First-principles data

Q: What does LAK give for La_Si in the W(110)/a-SiO₂/W(110) stack with 1.8 excess O per nm² (z = 3.0 Å from the electrode's outer plane, interface 1, 4 O coordination, 8.8×10¹³ cm⁻²) (remark: one site in one model; the defect moves or rebonds away from this site; includes another atom's leaving its site; only its sign was checked against measurements)?
A: The shift in electron barrier height (positive if the EWF increases) is -0.23 eV.

Q: What does RPBE//rev-vdW-DF2 give for the reaction Al(acac)* → Al* + acac* on Al-terminated θ-CuAl2(001) precovered with 10.9 O per nm² (1.46 nm² cell, acac: acetylacetonate) (remark: the surface itself rearranges; the layer rearranges into a lower form than its reference; the layer has a lower arrangement that the search missed; the saddle has no imaginary mode on a rigid slab; counts from the reactant's rearranged layer; the top may be too high, as its layer is in a higher form than the reactant's; may include a further rebuilding of the surface; the barrier may be too low, as DFT didn't follow the whole path)?
A: The energy barrier for the surface reaction from the adsorbed initial state is 2.67 eV.

Q: What does r²SCAN give for an In atom (bonded to 6 O; 3.38 Å from the defect) at interstitial H (charge -1; as H on metal; nearest metals Zn at 1.8 Å, In at 1.9 Å, Zn at 2.5 Å, In at 3.4 Å and Zn at 3.5 Å) in a-InGaZnO₄ cooled at a rate of 3 × 10¹² K/s (remark: not checked against measurements; a learned potential made the glass; usually not the lowest form at this charge; includes a lasting rearrangement of the glass; without the cell's charged background, about 0.2 eV higher per unit of positive charge; with the core hole its sign may differ)?
A: The In 1s binding energy shift without final-state effects, relative to the In average in the defect-free film is 0.08 eV and the initial-state In 1s core-level binding energy shift relative to the same atom in the defect-free structure is -0.08 eV.

Q: What does rev-vdW-DF2//r²SCAN+rVV10 give for the reaction H* + H* → H2(g) (recombinative desorption; both atoms leave one Ge atom) with both atoms from the first of two neighbouring top atoms that aren't dimerised (GeH-H and GeH-H) on H-covered Si(001)-2×1, with its top two layers of Ge (A = 2.36 nm² per surface cell) (remark: not checked against measurements)?
A: The energy of reaction to the separated products is 0.53 eV and the reaction energy with products still adsorbed is 0.79 eV.

Task: estimate the ωB97M-V//PBE0-D3(BJ) result for the gas-phase reaction TiCp(OMe)3 + HF → TiF(OMe)3 + CpH (remark: not checked against measurements).
Answer: molar enthalpy of reaction, Δ_rH_m, at 298 K -50.5 kJ/mol, Gibbs free energy of reaction at 298 K and 1 bar -64 kJ/mol, Gibbs free energy of reaction at 500 K and 1 bar -72 kJ/mol and Gibbs free energy of reaction at 700 K and 1 bar -78 kJ/mol

Task: estimate the optB88-vdW//rev-vdW-DF2 result for the step SiH₄* + Br* → SiH₃* + HBr* on Mo₃Si(110) with Si termination (remark: the same calculation in rev-vdW-DF2 missed its lab check).
Answer: reaction barrier referenced to the separately adsorbed reactants 1.40 eV

Q: What does r²SCAN+rVV10 give for Zn/Ta co-substituted anatase TiO₂ with 2 Zn and 4 Ta on the Ti sublattice per 12 f.u. (most stable ordering identified (P1̄), optimized at zero stress, undistorted anatase axes labeled so that a ≤ b) (remark: this method missed its lab check)?
A: The soft phonon frequency for polarization along a is 116 cm⁻¹, the soft-mode frequency (E ∥ b) is 236 cm⁻¹, the frequency of the c-polarised soft phonon is 338 cm⁻¹, the relative weight of the soft mode in the phonon part of the permittivity (E ∥ a) is 0.10, the fractional soft-mode contribution to ε_ion along b is 0.40 and the soft-mode share of the c-axis lattice permittivity is 0.18.

Task: estimate the r²SCAN result for t-ZrO₂:Ba (P42/nmc) with 6.25% Ba on the cation sublattice and 3.12% charge-compensating V_O on the O sublattice (epitaxial constraint: polar phase (111), biaxial strain +2%, orientation of lowest energy for this phase, 1 SQS, Zr₃₀Ba₂O₆₂) (remark: not checked against measurements; the tetragonal cell is distorted, and is tetragonal only on average).
Answer: mean optical dielectric constant 4.96

Task: estimate the RPBE result for hydrogen diffusion along the Σ11 (113)[11̄0] symmetric tilt grain boundary in face-centered cubic aluminum (remark: the same calculation in r2SCAN missed its lab check).
Answer: energy of substitutional H above the most favourable H configuration there 0.41 eV and energy difference between interstitial H and the most stable state of H there 0.00 eV

Task: estimate the transition-state theory on HSE06-D3(BJ)//r²SCAN+rVV10 result for H2 adsorbed on a-Al₂O₃ (7.2 OH/nm²) after the reaction O-H* + Ru(EtCp)2 → O-Ru(EtCp)* + EtCpH (at a gas pressure of 10 Pa, in a 1.11 nm² simulation cell) (remark: not checked against measurements; one patch of a glass that a learned potential made; the adsorbed molecule has a nearly broken bond; the slab has a lower form).
Answer: log10 θ_mol,eq (fractional, non-reactive) at 250 °C -9.6

Task: estimate the r²SCAN+rVV10 result for HNEtMe adsorbed on bare monoclinic HfO2(-111) (adsorbed as the whole molecule, 0.76 per square nanometre).
Answer: shortest interfacial N-Hf bond, adsorbate N to substrate Hf 2.40 angstrom and maximum adsorption-induced C–N bond length change 0.030 angstrom

Q: What does r²SCAN+rVV10 give for trimethylaluminium on clean Nb(110) (adsorbed as the whole molecule, 0.81 per square nanometre) (remark: at best metastable, as a reacted form is lower in r2SCAN+rVV10)?
A: The shortest interfacial Al-Nb bond, adsorbate Al to substrate Nb is 2.75 angstrom, the shortest interfacial C-Nb bond, adsorbate C to substrate Nb is 2.41 angstrom, the shortest interfacial H-Nb bond, adsorbate H to substrate Nb is 2.12 angstrom, the maximum adsorption-induced Al–C bond length change is 0.267 angstrom and the maximum adsorption-induced C–H bond length change is 0.105 angstrom.

Task: estimate the optB88-vdW//r²SCAN+rVV10 result for the reaction [CHO2]* + MoCl5 → Cl* + [CHO2]MoCl4 at a full inhibitor layer of HCOOH (bound by HCOOH + OH* → CHO2* + H2O; 4.1 per nm²) on amorphous SiO2 with 4.1 OH per nm² (1.45 nm² cell) (remark: not checked against measurements; one patch of a glass that a learned potential made; the slab has a lower form).
Answer: reaction energy before product desorption, relative to the separated reactants -0.61 eV and overall reaction energy, separated reactants to separated products 0.09 eV

Task: estimate the PBE0-D3(BJ)//ωB97X-D3(BJ) result for gaseous HfEt(NMe2) (name: (dimethylamido)(ethyl)hafnium) (remark: not checked against measurements; the spin-orbit correction may lower a closed shell slightly too much; more diffuse functions might bind the anion more).
Answer: AEA 0.28 eV

Q: What does HSE06 on r²SCAN geometries give for an In atom (bonded to 6 O; 3.66 Å from the defect) at an O vacancy holding one H (charge +1; as H on metal; the missing O was bonded to 1 In, 1 Ga and 2 Zn; nearest metals Zn at 2.0 Å, Zn at 2.0 Å, In at 2.5 Å, Ga at 2.9 Å and Ga at 3.2 Å) in amorphous In-Ga-Zn-O (In:Ga:Zn = 3:1:2) (remark: such values missed their lab check, which had only other elements; a learned potential made the glass)?
A: The quadrupole coupling constant C_Q of ¹¹⁵In is 295 MHz.

Q: What does DD-PBE0 on HSE06 geometries give for Mo at an interstitial site in diamond cubic Si (defect charge +1, electron spin 1/2, point symmetry close to C_3v) (remark: sensitive to the k-mesh)?
A: The N↑ − N↓ summed over all Mo atoms is 0.31 electrons and the N↑ − N↓ summed over all Si atoms is 0.69 electrons.

Q: What does r²SCAN-D4//rev-vdW-DF2 give for the formation of gas-phase ZnCl₂ from crystalline ZnCl₂ (structure: layered, space group: P42/nmc, formula units per primitive cell: 2) (remark: the same calculation in rev-vdW-DF2 missed its lab check on differences between like compounds)?
A: The ΔE_sub (static, no vibrations) is 149.3 kJ/mol, the heat of sublimation at 298 K is 145.9 kJ/mol and the DFT-D4 dispersion term in the electronic sublimation energy is 21.9 kJ/mol.

Q: What does LAK on r²SCAN geometries give for an In atom (bonded to 7 O; 3.91 Å from the defect) at an O vacancy holding one H (charge +1; as H on metal; the missing O was bonded to 1 In and 3 Zn; nearest metals Zn at 1.8 Å, In at 2.1 Å, Zn at 2.4 Å, Zn at 2.4 Å and In at 3.6 Å) in amorphous In-Ga-Zn-O (In:Ga:Zn = 5:1:6) (remark: such values missed their lab check, which had only other elements; a learned potential made the glass)?
A: The quadrupole coupling constant C_Q of ¹¹⁵In is 208 MHz.

Task: estimate the r²SCAN result for H at an interstitial site in h-BN (experimental lattice constants, q = +1) (remark: such values missed their lab check).
Answer: N 1s binding energy shift relative to defect-free bulk in the initial-state approximation (single atom 1.0 Å from the defect centre) 3.23 eV, initial-state E_B(defective) − E_B(pristine) for N 1s, averaged over 3 atoms 2.5 Å from the defect center 0.86 eV and initial-state E_B(defective) − E_B(pristine) for N 1s, averaged over 6 atoms 2.8 Å from the defect center 1.20 eV

Task: estimate the rev-vdW-DF2 result for the surface reaction AlH₃(N(CH₃)₃)(ads) → AlH₃(ads) + N(CH₃)₃(ads) on Co(0001) (remark: this method missed its lab check; it probably has a faster way to split; no saddle, and the path may rise further).
Answer: energy of the highest point on the proposed path relative to the adsorbed reactant 1.57 eV and barrier along the proposed path, relative to the gas-phase reactant -1.34 eV

Task: estimate the r²SCAN + Boltzmann transport with a constant relaxation time result for La₂TeI₂ (space group R3̄m) (r²SCAN geometry) (remark: this method missed its lab check on Hall coefficients for a constant mean free path; without dispersion, so weakly bound layers or chains may lie too far apart; the mean Hall coefficient's sign depends on the scattering that is assumed; so anisotropic that a polycrystal's value can lie far from the mean; numerically unsure, as it hardly conducts in one direction).
Answer: weak-field ordinary Hall coefficient at 295 K with the magnetic field along the a axis 7.08 ×10⁻¹⁰ m³/C, ordinary weak-field Hall coefficient at 295 K with the field along the c axis (negative for electron-like carriers) -0.804 ×10⁻¹⁰ m³/C and direction-averaged ordinary low-field Hall coefficient R_H at 295 K (negative for electrons) 4.45 ×10⁻¹⁰ m³/C

Task: estimate the r²SCAN-D4//ωB97X-D3(BJ) result for the gas-phase dissociative ionization e⁻ + Zr(OMe)4(CO) → Zr(OMe)4⁺ + CO + 2 e⁻ (remark: not checked against measurements).
Answer: minimum energy thermochemically required for the reaction at 0 K 8.77 eV

Q: What does B2GP-PLYP-D3(BJ)//ωB97X-D3(BJ) give for the gas-phase ion-pair formation e⁻ + BCl2(OEt) → BCl(OEt)⁺ + Cl⁻ + e⁻ (remark: not checked against measurements)?
A: The minimum energy thermochemically required for the reaction at 0 K is 7.91 eV.

Task: estimate the r²SCAN ΔSCF on r²SCAN+rVV10 geometries result for an N atom (in C6H6N; bonded to H and C, and to Zn of the surface) of the adsorbed product of the step OH* + aniline → NHPh* + H2O on hydroxyl-terminated wurtzite ZnO(0001) with bridging OH at a surface density of 5.6 nm⁻² (adsorbate coverage of 0.92 per nm²) (remark: not checked against measurements; the slab has an unscreened polarization field; the product may have lower forms).
Answer: N 1s core-electron binding energy shift ΔCEBE relative to N with 2 H and C as bonded neighbours in aniline vapour -4.44 eV, initial-state part of the N 1s shift (relative to N bonded to 2 H and C in gaseous aniline) -2.28 eV and final-state (screening) part of the N 1s shift (relative to N bonded to 2 H and C in gaseous aniline) -2.16 eV